Simulation summary

Na4InVO6 [Cm] / GGA-PBEsol / average nearest-neighbor distance around Na (CN = 4): 2.367 Å
Ag3NaGe2S6 [P1] / r²SCAN / average nearest-neighbor distance around Na (CN = 4): 2.757 Å